DFT results

BaSnSi2O6 (Cmcm); r2SCAN; ΔE(VB1–VB2) 0.00 eV
Ca2LaAg6 (P6/mmm); r2SCAN; elastic shear modulus 15.8 GPa; Young's modulus (Y) 42.9 GPa; Poisson's ratio (μ) 0.36; density 6.69 g cm⁻³; bulk modulus −V(∂P/∂V) 41.5 GPa; AU 0.84
Y2Pd3PtSi4 (P-4m2); r2SCAN; electron occupation of the 4d subshell per yttrium atom 2.1; occupied Y 4d band center relative to the Fermi level -2.69 eV; electron occupation of the 4d subshell per palladium atom 9.2; occupied Pd 4d band center relative to the Fermi level -4.47 eV; electron occupation of the 5d subshell per platinum atom 9.0; occupied Pt 5d band center relative to the Fermi level -4.28 eV
tetragonal Rb3Sn2I5Cl2 (I4/mmm); r2SCAN+rVV10; electric field gradient (EFG) Vzz at tin nuclei -1.18 ×10²¹ V/m²; Sn quadrupolar asymmetry parameter ηQ 0.00; electric field gradient (EFG) Vzz at chlorine nuclei 8.18 ×10²¹ V/m²; Cl quadrupolar asymmetry parameter ηQ 0.00; unsigned quadrupole coupling constant (QCC) of Cl 16.2 MHz; highest zero-field quadrupole resonance frequency of the Cl nuclei 8.08 MHz